Q: What does MACE-MPA-0 (machine-learned potential) give for Cu6S4SeTe in P3m1?
A: The lowest zone-center optical phonon frequency (negative if imaginary) is 26.09 1/cm.

Task: estimate the Stillinger-Weber (force field) result for hexagonal CdS (under uniaxial strain of +1% in the [11-20] direction).
Answer: lowest zone-center optical phonon frequency (negative if imaginary) 96.05 1/cm

Task: estimate the MACE-MPA-0 (machine-learned potential) result for HfSi2C3 in P3m1.
Answer: lowest zone-center optical phonon frequency (negative if imaginary) -33.73 1/cm

Task: estimate the PET-OMat-S (machine-learned potential) result for AgLi2 in P6/mmm (using the Li2Pd cell parameters).
Answer: lowest zone-center optical phonon frequency (negative if imaginary) -75.30 1/cm

Q: What does PET-OMat-S (machine-learned potential) give for ZrWC2 in P-6m2 (+2% biaxial strain in the (0001) plane, other dimensions held)?
A: The lowest zone-center optical phonon frequency (negative if imaginary) is 127.0 1/cm.

Q: What does PET-MAD-S 1.6 (machine-learned potential) give for Ga2InSc3N6 in C2?
A: The lowest zone-center optical phonon frequency (negative if imaginary) is 120.9 1/cm.

Q: What does DFT-PBE give for ordered RbCl0.8I0.2 in P4/mmm?
A: The lowest zone-center optical phonon frequency (negative if imaginary) is -30.09 1/cm.

Task: estimate the PET-OMAD-S (machine-learned potential) result for InBC in P63/mmc.
Answer: lowest zone-center optical phonon frequency (negative if imaginary) -116.4 1/cm

Q: What does MACE-MPA-0+D3(BJ) (machine-learned potential) give for B20 RuGe in P213 (+0.75% biaxial strain in the (001) plane)?
A: The lowest zone-center optical phonon frequency (negative if imaginary) is 121.6 1/cm.

Q: What does DFT-PBE give for ordered Sn0.2Ge0.4Si0.4 in R3m?
A: The lowest zone-center optical phonon frequency (negative if imaginary) is 43.08 1/cm.

Q: What does PET-MAD-S 1.6 (machine-learned potential) give for Hf2SnN4 in Imma?
A: The lowest zone-center optical phonon frequency (negative if imaginary) is 76.41 1/cm.

Q: What does GFN1-xTB (tight binding) give for ordered Ga0.5Al0.5As in P3m1?
A: The lowest zone-center optical phonon frequency (negative if imaginary) is 43.35 1/cm.

Q: What does DFT-PBEsol give for PbAu2 in Fd-3m (under biaxial strain of +2.4% in the (110) plane)?
A: The lowest zone-center optical phonon frequency (negative if imaginary) is -27.23 1/cm.

Q: What does MACE-MPA-0 (machine-learned potential) give for Cd2MgZnS4 in P2221?
A: The lowest zone-center optical phonon frequency (negative if imaginary) is 49.04 1/cm.

Task: estimate the DFT-PBE result for θ-TaN in P-6m2 (+2.4% biaxial strain in the (0001) plane).
Answer: lowest zone-center optical phonon frequency (negative if imaginary) 481.5 1/cm

Q: What does SevenNet-l3i5 (machine-learned potential) give for NaH2Sb3O9 in P-1?
A: The lowest zone-center optical phonon frequency (negative if imaginary) is 45.48 1/cm.

Task: estimate the DFT-PBE result for Rh3YC in Pm-3m (under uniaxial strain of +3% in the [111] direction).
Answer: lowest zone-center optical phonon frequency (negative if imaginary) 90.43 1/cm

Q: What does DFT-PBEsol give for rock-salt SnSe in Fm-3m (ε_biax = +1.6% in the (001) plane, all other strains zero)?
A: The lowest zone-center optical phonon frequency (negative if imaginary) is -29.45 1/cm.

Task: estimate the DFT-PBE result for Si-III (under biaxial strain of +1.5% in the (001) plane).
Answer: lowest zone-center optical phonon frequency (negative if imaginary) 156.8 1/cm

Q: What does DFT (LDA) give for AlAgSSe in R3m?
A: The lowest zone-center optical phonon frequency (negative if imaginary) is 42.97 1/cm.

Q: What does DFT-PBE give for CdHgS2 in P3m1 (+2% uniaxial strain along [0001])?
A: The lowest zone-center optical phonon frequency (negative if imaginary) is 33.79 1/cm.

Task: estimate the PET-OMat-S (machine-learned potential) result for W5TaN6 in Cm.
Answer: lowest zone-center optical phonon frequency (negative if imaginary) 81.12 1/cm

Q: What does PET-OMAD-S+D3(BJ) (machine-learned potential) give for trigonal Se in P3221 (-4.5% uniaxial strain along [1-100], other dimensions held)?
A: The lowest zone-center optical phonon frequency (negative if imaginary) is 118.1 1/cm.

As measured, unstrained C (diamond, Fd-3m) has an electronic permittivity of 5.5 and a refractive index of 2.417 (visible light).
Q: What does DFT-PBEsol give for diamond (C) (under +3.6% shear between [110] and [001])?
A: The lowest zone-center optical phonon frequency (negative if imaginary) is 1263 1/cm, the mean high-frequency relative permittivity is 5.862 and the orientationally averaged refractive index in the long-wavelength limit is 2.421.

Task: estimate the DFT-PBEsol result for In2BSb3 in I-4m2.
Answer: lowest zone-center optical phonon frequency (negative if imaginary) 30.78 1/cm

Q: What does SevenNet-l3i5 (machine-learned potential) give for GaLuO3 in C2/m?
A: The lowest zone-center optical phonon frequency (negative if imaginary) is -57.20 1/cm.

Q: What does SevenNet-0 (machine-learned potential) give for CSi2O6 in C222?
A: The lowest zone-center optical phonon frequency (negative if imaginary) is -133.5 1/cm.

Q: What does DFT-PBEsol give for LiInO in P4/mmm (under biaxial strain of +3% in the (110) plane)?
A: The lowest zone-center optical phonon frequency (negative if imaginary) is 84.81 1/cm.

Q: What does DFT-PBE give for low cristobalite (SiO2) (under uniaxial strain of -1.5% in the [001] direction) (remark: doubtful)?
A: The lowest zone-center optical phonon frequency (negative if imaginary) is 55.68 1/cm.

Q: What does SevenNet-l3i5 (machine-learned potential) give for In4PAs2Sb in R3m?
A: The lowest zone-center optical phonon frequency (negative if imaginary) is 29.93 1/cm.

Q: What does SevenNet-0 (machine-learned potential) give for Sr2InPO6 in Fm-3m?
A: The lowest zone-center optical phonon frequency (negative if imaginary) is -67.71 1/cm.

Q: What does PET-OMat-S (machine-learned potential) give for ZnCr2Te4 in Fd-3m?
A: The lowest zone-center optical phonon frequency (negative if imaginary) is 64.06 1/cm.